{"formula": "non-crystalline SiO2 with 4.1 surface OH groups per square nanometer", "case": "reaction O-H* + CoCp(CO)2 → O-Co(CO)2* + CpH (CoCp(CO)2 = dicarbonyl(cyclopentadienyl)cobalt) at a full inhibitor layer of acetic acid (bound by AcOH + OH* → C2H3O2* + H2O; 3.4 per nm²), 1.45 nm² surface unit cell", "xc": "rev-vdW-DF2//r2SCAN+rVV10", "remark": "not checked against measurements; one patch of a glass that a learned potential made; the slab has a lower form", "reaction energy to the adsorbed products, relative to the separated reactants [eV]": 1.47, "reaction energy to the fully separated products, referenced to the separated reactants [eV]": 1.51}
{"formula": "Al2O3 (amorphous, 7.2 surface F per nm²)", "case": "bis(ethylcyclopentadienyl)ruthenium adsorbed on a full inhibitor layer of aniline (bound by aniline → aniline*; 0.9 per nm²), in-plane cell area 1.11 nm², pressure of the gas 10 Pa", "xc": "transition-state theory on rev-vdW-DF2//r2SCAN+rVV10", "remark": "not checked against measurements; one patch of a glass that a learned potential made; the slab has a lower form; with estimated vibrations", "base-10 logarithm of the equilibrium fractional coverage of the intact adsorbate at 250 °C, without reactions": -7.7}
{"formula": "clean (0001) surface of ruthenium", "case": "reaction [C6H17N2Si]* + CoCp2 → C5H5* + [C6H17N2Si]Co(C5H5)* (CoCp2 = bis(cyclopentadienyl)cobalt) at a full inhibitor layer of bis(dimethylamino)dimethylsilane (bound by SiMe2(NMe2)2 → SiC6H17N2* + ½ H2; 1.9 per nm²), 1.57 nm² surface unit cell", "xc": "r2SCAN+rVV10", "remark": "not checked against measurements; from a constrained structure, not a true saddle", "apparent barrier (transition state vs. separated reactants) [eV]": 1.57, "activation barrier from the adsorbed state [eV]": 2.30}
{"formula": "O-covered TiN(111) (1 ML O in the sites the next N layer would occupy), 1/3 of the O carrying H", "case": "reaction C5H13O3Si* + H2O → C5H14O3Si + OH* at a full inhibitor layer of trimethoxy(propyl)silane (bound by Si(nPr)(OMe)3 + H* → SiC5H13O2* + CH4O; 1.8 per nm²), in-plane cell area 1.62 nm², pressure of the gas 10 Pa", "xc": "transition-state theory on r2SCAN+rVV10", "remark": "this method missed its lab check on layers' densities and losses; a higher saddle may lie on the way", "log10(r_net / s⁻¹) per site at 150 °C, competing reactions neglected": -20.0, "log10(r_net / s⁻¹) per site at 250 °C, competing reactions neglected": -15.9, "log10(r_net / s⁻¹) per site at 350 °C, competing reactions neglected": -13.2, "log10(r_net / s⁻¹) per site at 450 °C, competing reactions neglected": -11.1}
{"formula": "non-crystalline Ta2O5 with 4.7 surface OH groups per square nanometer", "case": "dicarbonyl(methylcyclopentadienyl)(nitrosyl)molybdenum adsorbed, 1.27 nm² surface unit cell", "xc": "transition-state theory on rev-vdW-DF2//r2SCAN+rVV10", "remark": "not checked against measurements; one patch of a glass that a learned potential made; the slab has a lower form", "activation energy for molecular desorption from the Arrhenius equation at 250 °C [eV]": 1.00, "lg(k_des/s⁻¹), molecular desorption, T = 150 °C": 7.1, "lg(k_des/s⁻¹), molecular desorption, T = 250 °C": 9.3, "lg(k_des/s⁻¹), molecular desorption, T = 350 °C": 10.9, "lg(k_des/s⁻¹), molecular desorption, T = 450 °C": 12.0}
{"formula": "bare amorphous HfO2", "case": "reaction O-[C3H9Si]* + Hf(NMe2)4 → O-Hf(NMe2)3* + [C3H9Si]NMe2 (Hf(NMe2)4 = tetrakis(dimethylamido)hafnium) at a full inhibitor layer of (dimethylamino)trimethylsilane (bound by SiMe3(NMe2) → SiC3H9* + C2H6N*; 0.8 per nm²), 1.19 nm² cell", "xc": "r2SCAN+rVV10", "remark": "one patch of a glass that a learned potential made", "length of the reacting Si–N bond in the transition-state structure [Å]": 1.88, "length of the reacting Hf–O bond in the transition-state structure [Å]": 2.35, "length of the reacting Si–O bond in the transition-state structure [Å]": 2.11, "length of the reacting Hf–N bond in the transition-state structure [Å]": 2.49}
{"formula": "clean (0001) surface of cobalt", "case": "trichloro(cyclopentadienyl)hafnium adsorbed, 0.84 nm² surface unit cell", "xc": "r2SCAN+rVV10", "supercell dipole moment change due to adsorption, positive when the positive end points to the vacuum [e Å]": 0.56, "ΔΦ_ads [eV]": -1.20, "ZPVE contribution to the adsorption energy [eV]": 0.00, "harmonic ΔS of adsorption at 250 °C and 1 bar [J/(mol K)]": -199}
{"formula": "clean (111) surface of copper", "case": "reaction Al(iBu)3 → C12H26Al* + H* (by C-H scission; Al(iBu)3 = triisobutylaluminium) at a full inhibitor layer of aniline (bound by aniline → C6H6N* + ½ H2; 5.4 per nm²), less one molecule per cell,, in-plane cell area 1.48 nm², pressure of the gas 10 Pa", "xc": "transition-state theory on optB88-vdW//r2SCAN+rVV10", "remark": "not checked against measurements; assumes that the H is carried off; with estimated vibrations", "log10(r_net / s⁻¹) per site at 150 °C, competing reactions neglected": -11.4, "log10(r_net / s⁻¹) per site at 250 °C, competing reactions neglected": -9.7, "log10(r_net / s⁻¹) per site at 350 °C, competing reactions neglected": -8.5}
{"formula": "bare Si-Co-Si-terminated CoSi2(111) surface", "case": "reaction aniline → C6H6N* + H* (by C-H scission), in-plane cell area 1.10 nm², pressure of the gas 10 Pa", "xc": "transition-state theory on optB88-vdW//r2SCAN+rVV10", "remark": "r2SCAN+rVV10 missed its lab check on sticking probabilities", "Arrhenius activation energy for reaction from the adsorbed state (250 °C) [eV]": 0.91, "lg(k/s⁻¹) for the reaction starting from the adsorbed state, 250 °C": 3.3, "log10 k_r (reverse reaction, k_r in s⁻¹) at 250 °C": 7.1, "log10 of the reaction probability at 250 °C": -5.4}
{"formula": "4H-SiC(0001) with 1 ML of H (one atop each surface Si)", "case": "reaction Ru(tmm)(CO)3 → Ru(tmm)(CO)2* + CO (Ru(tmm)(CO)3 = tricarbonyl(trimethylenemethane)ruthenium), in-plane cell area 0.98 nm², pressure of the gas 10 Pa", "xc": "transition-state theory on HSE06-D3(BJ)//r2SCAN+rVV10", "remark": "not checked against measurements; on the hexagonally stacked one of this polytype's two terraces", "Arrhenius activation energy for product desorption into the gas phase at 250 °C [eV]": 0.08, "log10 k_des (k_des in s⁻¹) for the gaseous product at 250 °C": 12.5}
{"formula": "amorphous WO3 with 4.1 OH per nm² (a model of tungsten's native oxide)", "case": "MoCl5 adsorbed on a full inhibitor layer of trimethoxy(propyl)silane (bound by Si(nPr)(OMe)3 + H* → SiC5H13O2* + CH4O; 2.0 per nm²), less one molecule per cell,, 1.46 nm² cell, gas at 10 Pa", "xc": "transition-state theory on rev-vdW-DF2//r2SCAN+rVV10", "remark": "not checked against measurements; one patch of a glass that a learned potential made; with estimated vibrations", "base-10 logarithm of the equilibrium fractional coverage of the intact adsorbate at 400 °C, without reactions": -7.5}
{"formula": "bare cubic TaN(100), distorted", "case": "reaction Mo(cht)(CO)3 → MoC10H8O3* (in which its C bonds to the surface's N; Mo(cht)(CO)3 = tricarbonyl(cycloheptatriene)molybdenum), in-plane cell area 1.54 nm², pressure of the gas 10 Pa", "xc": "transition-state theory on rev-vdW-DF2//r2SCAN+rVV10", "remark": "this method missed its lab check on sticking probabilities; a structure isn't fully relaxed; its electronic state is in doubt; the adsorbed molecule has a nearly broken bond; the ideal slab's distortion is peculiar to this cell; the product can fall back, so it assumes a further step that takes 1 s; with estimated vibrations", "log10(r_net / s⁻¹) per site at 150 °C, competing reactions neglected": -5.1, "log10(r_net / s⁻¹) per site at 250 °C, competing reactions neglected": -2.1, "log10(r_net / s⁻¹) per site at 350 °C, competing reactions neglected": -1.6, "log10(r_net / s⁻¹) per site at 450 °C, competing reactions neglected": -1.4}
{"formula": "clean (110) surface of tungsten", "case": "reaction MoF6 → MoF5* + F* at a full inhibitor layer of butanal (bound by butanal → C4H7O* + ½ H2; 4.0 per nm²), in-plane cell area 1.48 nm², pressure of the gas 10 Pa", "xc": "transition-state theory on rev-vdW-DF2//r2SCAN+rVV10", "remark": "not checked against measurements; from a constrained structure, not a true saddle; the adsorbed precursor is ionized, so this holds only at about one per cell; the top may be a constrained point on the way into the layer; with estimated vibrations", "lg(k/s⁻¹) for the reaction starting from the adsorbed state, 400 °C": 6.9}
{"formula": "disordered RuO2 adlayer on Ru(0001) with surface OH coverage of 3.8 per nm² (model of native RuOx on Ru)", "case": "reaction [C4H9S]* + HfCl4 → Cl* + [C4H9S]HfCl3 at a full inhibitor layer of butanethiol (bound by BuSH + OH* → C4H9S* + H2O; 3.8 per nm²), 1.57 nm² surface unit cell", "xc": "r2SCAN+rVV10", "remark": "not checked against measurements; from a constrained structure, not a true saddle; its electronic state is in doubt; one patch of a glass that a learned potential made", "apparent barrier (transition state vs. separated reactants) [eV]": 0.01, "activation barrier from the adsorbed state [eV]": 1.43}
{"formula": "amorphous MoO3 with 4.1 OH per nm² (a model of molybdenum's native oxide), carrying the product of Mo(MeCp)(CO)2(NO) → Mo(MeCp)(CO)(NO)* + CO", "case": "reaction Mo(MeCp)(CO)(NO)* + H2 → MoH(CO)(NO)* + MeCpH, 1.46 nm² surface unit cell", "xc": "rev-vdW-DF2//r2SCAN+rVV10", "remark": "not checked against measurements; a higher saddle may lie on the way; a lower path may exist; a spin crossing wasn't calculated; one patch of a glass that a learned potential made; the precursor's own reaction is doubtful", "activation barrier from the adsorbed state [eV]": 1.71, "apparent barrier (transition state vs. separated reactants) [eV]": 1.63}
{"formula": "amorphous Si3N4 with 4.3 NH2 and 4.3 NH per nm²", "case": "reaction N-H* + Ru(tmm)(CO)3 → N-Ru(CO)3(tmm·H)* (Ru(tmm)(CO)3 = tricarbonyl(trimethylenemethane)ruthenium) at a full inhibitor layer of 1,2-ethanedithiol (bound by ethanedithiol + NH2* → C2H5S2* + NH3; 3.4 per nm²), less one molecule per cell,, 1.16 nm² cell", "xc": "optB88-vdW//r2SCAN+rVV10", "remark": "not checked against measurements; its edge-sharing tetrahedra may be unusually reactive; one patch of a glass that a learned potential made; the reference layer relaxed to a lower form; the slab has a lower form", "reaction energy to the adsorbed products, relative to the separated reactants [eV]": 0.08}
{"formula": "bare C54 TiSi2(001) surface", "case": "reaction C6H9* + H2 → hexyne + H* at a full inhibitor layer of 3-hexyne (bound by hexyne → C6H9* + H*; 2.6 per nm²), in-plane cell area 1.57 nm², pressure of the gas 10 Pa", "xc": "transition-state theory on r2SCAN+rVV10", "remark": "this method missed its lab check on layers' densities and losses; other bonds change too; the slab has a lower form", "log10 k_r (reverse reaction, k_r in s⁻¹) at 250 °C": 5.3, "Arrhenius activation energy for product desorption into the gas phase at 250 °C [eV]": 2.06, "log10 of the prefactor of desorption of the gaseous product in s⁻¹ at 250 °C": 20.1, "log10 k_des (k_des in s⁻¹) for the gaseous product at 250 °C": 0.2}
{"formula": "OH-covered wurtzite CoO(0001) (5.7 bridging OH/nm²) as a model for the native oxide on Co", "case": "reaction Ru(EtCp)2 → C14H17Ru* + H* (by C-H scission, and then H2O leaves to the gas; Ru(EtCp)2 = bis(ethylcyclopentadienyl)ruthenium) at a full inhibitor layer of 3-hexyne (bound by hexyne + H* → C6H11*; 2.8 per nm²), in-plane cell area 1.40 nm², pressure of the gas 10 Pa", "xc": "transition-state theory on r2SCAN+rVV10", "remark": "not checked against measurements; from a constrained structure, not a true saddle; the highest top is that of the by-product's leaving; the true top may be higher; with estimated vibrations", "Arrhenius activation energy for reaction from the adsorbed state (250 °C) [eV]": 2.68, "log10 of the forward prefactor in s⁻¹ at 250 °C, with the adsorbed state as the initial state": 13.2, "lg(k/s⁻¹) for the reaction starting from the adsorbed state, 250 °C": -12.6, "log10 of the reaction probability at 250 °C": -25.6}
{"formula": "Mo(110), with half a layer of O in threefold hollows (2×1)", "case": "MoOCl4 adsorbed, 1.12 nm² cell", "xc": "r2SCAN+rVV10", "remark": "a lower, reacted state exists; a structure isn't fully relaxed; includes a rearrangement of the surface", "nearest molecule-to-surface Mo-Mo distance [Å]": 2.77, "closest approach of the molecule's O to any surface Mo atom [Å]": 2.07, "closest approach of the molecule's Cl to any surface Mo atom [Å]": 2.47, "Δd_max(Mo–Cl)/d_0 upon adsorption [%]": 17, "net Bader charge of the adsorbed molecule [e]": -1.44}
{"formula": "bare Rh(111)", "case": "tetrakis(dimethylamido)hafnium adsorbed on a full inhibitor layer of aniline (bound by aniline → C6H6N* + ½ H2; 3.0 per nm²), less one molecule per cell,, 0.99 nm² cell, gas at 10 Pa", "xc": "transition-state theory on r2SCAN+rVV10", "remark": "not checked against measurements; r2SCAN+rVV10's magnetism here may be an artefact; with estimated vibrations", "base-10 logarithm of the equilibrium fractional coverage of the intact adsorbate at 250 °C, without reactions": -5.1}